Computed values

Q: What does r2SCAN give for Sc4MgPd2Zn intermetallic [No. 166]?
A: The atomic volume is 19.0 Å^3/atom.

Task: estimate the r2SCAN result for Nb2W5Mo5 intermetallic [No. 12].
Answer: atomic volume 16.1 Å^3/atom

Task: estimate the r2SCAN result for Hf3ZrRu2 intermetallic [No. 123].
Answer: atomic volume 18.7 Å^3/atom

Q: What does r2SCAN+rVV10 give for NaInBr2 [Fd-3m]?
A: The atomic volume is 30.5 Å^3/atom.

Q: What does r2SCAN give for scandium hydride (Sc2H) [No. 33]?
A: The atomic volume is 17.2 Å^3/atom.

Task: estimate the r2SCAN result for Mg3Pd4Ga [I4/mmm].
Answer: atomic volume 15.3 Å^3/atom

Q: What does r2SCAN give for Sc2SiP [No. 63]?
A: The atomic volume is 18.6 Å^3/atom.

Q: What does r2SCAN give for lithium erbium bismuth sulfide (Li3Er2BiS6) [No. 12]?
A: The atomic volume is 20.5 Å^3/atom.

Task: estimate the r2SCAN+U result for rubidium cobalt neptunium oxide (Rb2CoNpO6) [No. 139].
Answer: atomic volume 15.6 Å^3/atom

Task: estimate the r2SCAN+rVV10 result for barium strontium tin selenide (BaSrSnSe4) [No. 40].
Answer: atomic volume 32.2 Å^3/atom

Task: estimate the r2SCAN result for Sr2Cu2Ga3 intermetallic [No. 12].
Answer: atomic volume 23.2 Å^3/atom

Task: estimate the r2SCAN result for HfPd2Ga2 [Pmmn].
Answer: atomic volume 16.2 Å^3/atom

Task: estimate the r2SCAN result for lithium niobium vanadium sulfide (Li2NbVS4) [No. 187].
Answer: atomic volume 15.4 Å^3/atom

Q: What does r2SCAN give for cesium sodium barium fluoride (Cs2Na2BaF7) [No. 12]?
A: The atomic volume is 18.2 Å^3/atom.

Task: estimate the r2SCAN+rVV10 result for BaIrAuSb2 [P4/nmm].
Answer: atomic volume 24.3 Å^3/atom

Q: What does r2SCAN give for CaEuAu2Ge2 [Imm2]?
A: The atomic volume is 21.7 Å^3/atom.